At the PET-OMat-S (machine-learned potential) level, KRb₄H₅ (R-3m, rhombohedral) shows a bulk modulus B of 11 GPa.

At the PBEsol level, Al₄RhNiPt₂Ir₄ (I4mm, tetragonal) shows a bulk modulus B of 246 GPa.

According to PET-MAD-S 1.6 (machine-learned potential), AuAg₅Fr₂S₄ (C2/m, monoclinic) (remark: doubtful: it relaxed to a cell whose proportions differ from the given one's by over 8%) has a bulk modulus B of 13 GPa.

According to PBEsol, CdZn₂Pt₆Rh₃ (C2/m, monoclinic) has a bulk modulus B of 242 GPa.

At the PBEsol level, InZnPS (R3m, rhombohedral) shows a bulk modulus B of 68 GPa.

At the PET-OMat-S (machine-learned potential) level, Ga₃La₄Si₅ (Cm, monoclinic) shows a bulk modulus B of 69 GPa.

At the PBEsol level, Al₃AsSb₂ (P3m1, trigonal) shows a bulk modulus B of 58 GPa.

At the PBEsol+D3(BJ) level, Ba2ZnPb (Fm-3m) shows a bulk modulus B of 37 GPa.

According to PET-OMAD-S (machine-learned potential), TiHf₃CN₃ (Pmmm, orthorhombic) has a bulk modulus B of 247 GPa.

At the PET-OMat-S (machine-learned potential) level, V₂TiC (Cmcm, orthorhombic) shows a bulk modulus B of 213 GPa.

According to PET-MAD-S 1.6+D3(BJ) (machine-learned potential), PbCs₂H₄ (I4/mmm, tetragonal) has a bulk modulus B of 17 GPa.

At the PBEsol level, BiRa₄P₃H₄ (R3m, rhombohedral) shows a bulk modulus B of 29 GPa.

According to PET-MAD-S 1.6+D3(BJ) (machine-learned potential), Cd₄AsPAt₂ (I-4, tetragonal) has a bulk modulus B of 35 GPa.

At the PBEsol level, Zn₂CdMg₃O₆ (P3m1, trigonal) shows a bulk modulus B of 122 GPa.

According to PET-MAD-S 1.6 (machine-learned potential), CdCuLu (P6₃/mmc, hexagonal) has a bulk modulus B of 75 GPa.

At the PBEsol level, Al3P2As (C222) shows a bulk modulus B of 82 GPa.

According to SevenNet-0 (machine-learned potential), Pt₅W (P-62m, hexagonal) has a bulk modulus B of 267 GPa.

According to MACE-MPA-0 (machine-learned potential), Ti4CoCu3 (P4mm) has a bulk modulus B of 150 GPa.

At the PBEsol level, CuAgCd (I4mm, tetragonal) shows a bulk modulus B of 112 GPa.

According to PBEsol, Sn₄S₃Te (C2/m, monoclinic) has a bulk modulus B of 56 GPa.

According to PBEsol, SnZnAu₂SeTe₃ (Cm, monoclinic) has a bulk modulus B of 54 GPa.

According to HSE06, ScAsSe (I4/mmm, tetragonal) has a bulk modulus B of 91 GPa.

According to PET-OMat-S (machine-learned potential), Co₃MnBa₂Sb₄ (C222, orthorhombic) has a bulk modulus B of 40 GPa.

At the HSEsol level, Ti4Zn (I4/mmm) (remark: doubtful: it relaxed to a cell whose proportions differ from the given one's by over 8%) shows a bulk modulus B of 129 GPa.

According to PBEsol, Ta₃Ge₂Si₄ (C222, orthorhombic) has a bulk modulus B of 186 GPa.

At the PET-OMat-S (machine-learned potential) level, PdMoHf₂ (Fm-3m, cubic) shows a bulk modulus B of 158 GPa.

According to PBEsol, AgAlTe₂ (silver aluminum telluride) (R-3m, rhombohedral) has a bulk modulus B of 68 GPa.

According to EAM (force field), CuAuPt₄ (P4/mmm, tetragonal) has a bulk modulus B of 213 GPa.

At the PET-MAD-S 1.6 (machine-learned potential) level, Au₂MgSiSe₄ (Pmn2₁, orthorhombic) shows a bulk modulus B of 22 GPa.

According to PBEsol, TaNb2W2Mo (Cmmm) has a bulk modulus B of 248 GPa.

According to PBEsol, Sn₃InAg₈ (Imm2, orthorhombic) has a bulk modulus B of 91 GPa.

At the PBEsol level, Ni₂CuSc₃ (P4/mmm, tetragonal) shows a bulk modulus B of 112 GPa.